Calculations on a Si vacancy near the interface of SiO2 on 4H-SiC(11-20) (3.8 Å into the 4H-SiC from interface 2, at a site bonded to 4 C) with HSE06 (remark: one site in one model; this method missed its lab check) yield a thermodynamic charge-state transition energy (-1/-2) measured from the valence band top of 4H-SiC of 2.30 eV, an energy of the 4H-SiC CBM above the -1/-2 transition level of 0.83 eV, an ε(-1/-2) − E_VBM, a-SiO2 of 4.42 eV, a conduction band minimum of amorphous SiO2 minus the (-1/-2) charge transition level of 3.05 eV, a thermodynamic charge-state transition energy (-2/-3) measured from the valence band top of 4H-SiC of 2.82 eV and an energy of the 4H-SiC CBM above the -2/-3 transition level of 0.32 eV.